Calculated properties

hybrid DFT (HSE06) run on wurtzite GaN (P63mc), Tc on Ga's site, charge +2, spin 1, about C3v symmetry, nucleus: Ga with 4 N at 1.92 to 2.04 Å, 3.21 Å from the atom with the most spin, mean of 3 alike (remark: the isotropic part lacks core polarization) finished: principal value of A(⁶⁹Ga) closest to zero = 28.6 MHz, middle principal value of A(⁶⁹Ga) by magnitude = 28.8 MHz, ⁶⁹Ga principal hyperfine coupling constant (largest in magnitude) = 38.9 MHz
hybrid DFT (HSE06) run on β-gallium oxide (No. 12), Hf dopant on a Ga site next to a Li dopant on a Ga site, charge +1, spin 1, on the Ga site with 4 O at a mean 1.84 Å and the Ga site with 6 O at a mean 2.00 Å, about C1 symmetry, nucleus: Ga with 6 O at 1.93 to 2.06 Å, 2.01 Å from the atom with the most spin (remark: the isotropic part lacks core polarization) finished: principal value of A(⁶⁹Ga) closest to zero = -32.5 MHz, middle principal value of A(⁶⁹Ga) by magnitude = -32.9 MHz, ⁶⁹Ga principal hyperfine coupling constant (largest in magnitude) = -34.1 MHz
hybrid DFT (HSE06) run on GaAs (gallium arsenide), Ta interstitial, charge +2, spin 3/2, about Td symmetry, nucleus: Ga with 4 As at 2.45 to 2.46 Å, 8.39 Å from the atom with the most spin, mean of 24 alike (remark: the isotropic part lacks core polarization) finished: principal value of A(⁶⁹Ga) closest to zero = 0.95 MHz, middle principal value of A(⁶⁹Ga) by magnitude = 0.98 MHz, ⁶⁹Ga principal hyperfine coupling constant (largest in magnitude) = 1.28 MHz
hybrid DFT (HSE06) run on zinc-blende GaP (F-43m), Te on P's site next to a vacancy of Ga, charge -1, spin 1/2, about Cs symmetry, nucleus: Ga with 4 P at 2.33 to 2.39 Å, 5.88 Å from the atom with the most spin, mean of 2 alike (remark: the isotropic part lacks core polarization) finished: principal value of A(⁶⁹Ga) closest to zero = 16.1 MHz, middle principal value of A(⁶⁹Ga) by magnitude = 16.4 MHz, ⁶⁹Ga principal hyperfine coupling constant (largest in magnitude) = 26.3 MHz
hybrid DFT (HSE06) run on InGaZnO4 (IGZO) (No. 10), N interstitial, Ga and Zn ordered in rows, charge 0, spin 1/2, about Cs symmetry, nucleus: Ga with 1 N at 1.91 Å and 4 O at 1.93 to 1.94 Å, 1.91 Å from the atom with the most spin (remark: the isotropic part lacks core polarization) finished: principal value of A(⁶⁹Ga) closest to zero = -110 MHz, middle principal value of A(⁶⁹Ga) by magnitude = -115 MHz, ⁶⁹Ga principal hyperfine coupling constant (largest in magnitude) = -118 MHz